According to r2SCAN+U, Ag2 Ba1 Cl8 Pu1 (space group P-1) has a ⟨q_Bader⟩(Ag) of 0.60 e, a ⟨q_Bader⟩(Ba) of 1.66 e, a ⟨q_Bader⟩(Pu) of 2.27 e and a ⟨q_Bader⟩(Cl) of -0.64 e.